DFT results

Calculations on a freestanding Hf0.5Zr0.5O2 membrane with (011) faces and 8 cation layers, derived from the polar oIII polymorph (Pca2_1) (polar axis c, Hf and Zr in alternate planes, with 3 HCl taken up on each face per 37 Å² cell) with LDA on r2SCAN+rVV10 geometries (remark: not checked against measurements; includes the effect of the field from its faces' net charge; it may have no barrier to the lower form; rough, as the bare film leaves this phase; only metastable) yield an energy change from the bare film (per HCl taken up, negative if favorable) of -1.392 eV.
With r2SCAN+rVV10, we obtain for the reaction SiH3Cl(g) → SiH3* + Cl* (dissociative adsorption) at the two atoms of one dimer (bare Si and bare Si) on Cl-terminated Si(001)-2×1 (except at the reaction site) (2.36 nm² cell) (remark: its k-points omit Γ, so the gap may be too wide) a highest occupied level of the slab (before the step, relative to vacuum) of -6.06 eV and a lowest unoccupied level of the slab (before the step, relative to vacuum) of -4.90 eV.
With rev-vdW-DF2, we obtain for CH3N(CH3)CH2CHN(CH3)CH3* dissociation to CH3N(CH3)CHCHN(CH3)CH3* + H* at the (0001) surface of cobalt a C-H distance in the transition state (breaking bond) of 1.45 Å, a magnitude of the transition state's imaginary frequency (rigid slab) of 871 cm-1, a net Bader charge on the adsorbate in the transition state of -0.34 e and a zero-point correction to the forward barrier of -0.16 eV.
Calculations on an O atom (neighbours Zn at 1.87 Å (which has 4 O), Zn at 1.88 Å (3 O), Zn at 1.94 Å (4 O); 2.78 Å from the defect) at interstitial H (charge -1; as H on metal; nearest metals Zn at 1.6 Å, Zn at 1.8 Å, Zn at 1.9 Å, Zn at 3.3 Å and Zn at 3.4 Å) in a-GaZnO (Ga:Zn = 1:5) with DFT-r2SCAN (remark: not checked against measurements; a learned potential made the glass; usually not the lowest form at this charge; without the cell's charged background, about 0.2 eV higher per unit of positive charge; with the core hole its sign may differ) yield an initial-state O 1s binding-energy shift (relative to its element's mean in the defect-free film) of -0.50 eV and an initial-state O 1s binding-energy shift (relative to the same atom without the defect) of -0.97 eV.
Calculations on the reaction Ru(dmbd)(CO)3* + O* → Ru(dmbd)(CO)2* + CO2* on Ru(0001) (dmbd: 2,3-dimethylbutadiene) with harmonic transition-state theory on rev-vdW-DF2 (remark: this method missed its lab check on barriers; a ligand is bound by another atom than usual; only an estimate, as no saddle converged) yield a log10 of the forward rate constant in s⁻¹ (200 °C, per site at unit coverages) of -6.0, a log10 of the forward rate constant in s⁻¹ (300 °C, per site at unit coverages) of -2.5 and a log10 of the forward rate constant in s⁻¹ (400 °C, per site at unit coverages) of -0.1.
Calculations on Al(Me-amd)Cl2 adsorbed on Al-terminated RuAl(100) (Me-amd: N,N'-dimethylacetamidinate) with detailed balance with unit sticking on r2SCAN+rVV10//rev-vdW-DF2 (remark: the same calculation in rev-vdW-DF2 missed its lab check on binding energies) yield a log10 of the desorption rate constant in s⁻¹ (200 °C) of -5.1, a log10 of the desorption rate constant in s⁻¹ (300 °C) of -0.7 and a log10 of the desorption rate constant in s⁻¹ (400 °C) of 2.4.
With r2SCAN+rVV10, we obtain for a C atom (bonded to H, O and C) of gaseous benzaldehyde (isolated molecule) a bond length C-H of 1.11 Å, a bond length C-O of 1.21 Å and a bond length C-C of 1.47 Å.
With r2SCAN+rVV10, we obtain for polar orthorhombic (Pca21) Hf0.5Zr0.5O2 with Ca on 3.12% of the cation sites and compensating vacancies on 1.56% of the O sites (clamped to the polar phase's (001) plane at +2% biaxial strain, in its own lowest orientation, one quasi-random Zr16Hf15CaO63 cell) an effective coordination number of Ca of 5.9, a mean bond length of Ca of 2.314 Å, an effective coordination number of Hf of 6.6, a mean bond length of Hf of 2.135 Å, an effective coordination number of Zr of 6.5 and a mean bond length of Zr of 2.150 Å.
Calculations on SiCl4 adsorbate on a clean GaP(110) substrate (coverage 0.80 per nm², reacted: split into SiCl3 (on P) and Cl (on Ga), 1 Si-Cl bond opened) with r2SCAN+rVV10 (remark: this method missed its lab check; other products may be lower) yield a reactive adsorption energy from the gas (negative if exothermic) of -1.45 eV.
With harmonic transition-state theory on rev-vdW-DF2, we obtain for the reaction SiClN(CH3)2* → SiN(CH3)2* + Cl* on Si-terminated hexagonal MoSi2(10-11) (remark: this method missed its lab check on barriers) a log10 of the forward rate constant in s⁻¹ (200 °C) of 7.8, a log10 of the forward rate constant in s⁻¹ (300 °C) of 8.8, a log10 of the forward rate constant in s⁻¹ (400 °C) of 9.6 and a log10 of the backward rate constant in s⁻¹ (300 °C, per site at unit coverages) of 5.5.
Calculations on an O atom (bonded to 1 In and 2 Ga; 2.16 Å from the defect) at interstitial H (charge -1; as a hydroxyl; nearest metals Ga at 2.4 Å, In at 2.6 Å, In at 2.7 Å, In at 3.2 Å and In at 3.2 Å) in amorphous oxide with a metal composition of In:Ga:Zn = 2:2:1 with HSE06 on r2SCAN geometries (remark: such values missed their lab check; a learned potential made the glass; metals trap two of the electrons, and in HSE06 such forms are almost never as stable as charge +1; includes a lasting rearrangement of the glass) yield a quadrupole coupling C_Q of ¹⁷O of 4.67 MHz.
With DFT-HSE06, we obtain for the (V_In + V_O) complex in monoclinic ZnGaInO4 [#10] (with its cations ordered, on the In site with 6 O neighbours at a mean 2.19 Å and the O site with 3 In + 1 Zn neighbours at a mean 2.12 Å, net spin 1 μB at charge 0 and 0 μB at charge -1) (remark: from an extrapolated curve; such values missed their lab check) a relaxation energy (charge 0, from the geometry of charge -1) of 1.04 eV and a Huang Rhys factor (charge 0, from the geometry of charge -1) of 32.
Calculations on Ni on Al's site in YAl3N4 [Cm] (an ordered alloy, on the 2a site with 4 N neighbours at a mean 1.96 Å) with DFT-r2SCAN yield a Bader charge of the Ni atom (defect charge +3) of 0.71 e, a Bader charge of the Ni atom (defect charge 0) of 1.10 e, a Bader charge of the Ni atom (defect charge -1) of 0.91 e and a Bader charge of the Ni atom (defect charge -2) of 0.44 e.
Calculations on aqueous [WO2F4]²⁻ (octahedral, singlet) with B3LYP-D4/C-PCM with 12 explicit outer waters yield a mean bond length from W to F of 2.003 Å, a mean bond length from W to oxo of 1.748 Å, a number of hydrogen bonds donated to the outer waters of 0.00 and a number of hydrogen bonds accepted from the outer waters of 8.
With rev-vdW-DF2//r2SCAN+rVV10, we obtain for the reaction Cl* + H* → HCl(g) (recombinative desorption) at an atom of a step's edge and a top atom bonded to it (Si-Cl and C-H) on otherwise hydrogen-covered (000-1) face of 4H-SiC with bilayer steps (2.62 nm² cell) (remark: not checked against measurements) a reaction energy (to the separated products) of 3.74 eV, a reaction energy (to the adsorbed products, before desorption) of 3.42 eV and a desorption energy of the gaseous product of 0.32 eV.
With DFT-PBEsol, we obtain for polar orthorhombic (Pca21) Hf0.5Zr0.5O2 with W on 12.5% of the cation sites and compensating vacancies on 6.25% of the cation sites (stress-free, one quasi-random Zr14Hf12W4O64 cell, uniform polarization reversal with oxygen crossing the cation planes, through Pbcm) (remark: not checked against measurements; the polar phase is strongly distorted) a switching barrier of 180.7 meV per formula unit, an energy of the reversed state relative to the start, with the dopants left in place of 0.4 meV per formula unit and a spontaneous polarization (half the charge switched along c) of 83.1 μC/cm².